Nb3C2As (space group P6_3/mmc, No. 194) | PET-OMat-S (machine-learned potential) | V/N 13.5 Å3/atom
Al2CuS3Br (space group Cm, No. 8) | DFT (PBEsol) | V/N 21.0 Å3/atom
InTi3N (space group Pm-3m, No. 221), +3% uniaxial strain along [001] | DFT (PBEsol) | V/N 14.4 Å3/atom
Zn2Hf2BiSb (space group Imma) | HSE06 hybrid DFT | V/N 21.8 Å3/atom